Q: What does PET-OMat-S (machine-learned potential) give for rhombohedral Al3Ni2 (10-11) in No. 166 (7.1 Å film)?
A: The surface energy γ is 1.41 J/m^2.

Task: estimate the EAM (force field) result for monoclinic ordered W0.6Mo0.4 (100) in No. 12 (6.4 Å film).
Answer: surface energy γ 3.01 J/m^2